Simulation summary

Within HSE06, trigonal cesium hexafluorotitanate [P3̄m1, #164] is found to have a calculated minimum vertical gap between the valence and conduction bands of 7.21 eV.

rhombohedral In₃AsSe₃ [R3m, #160] was studied in r2SCAN+rVV10, where its calculated minimum vertical gap between the valence and conduction bands equals 1.08 eV.

Within r2SCAN+rVV10, monoclinic HfSe₂Cl₂ [C2/m, #12] is found to have a calculated minimum vertical gap between the valence and conduction bands of 1.09 eV.

trigonal AlSnSbO₆ [P312, #149] was studied in HSE06, where its calculated minimum vertical gap between the valence and conduction bands equals 3.22 eV and its density equals 6.43 g/cm³.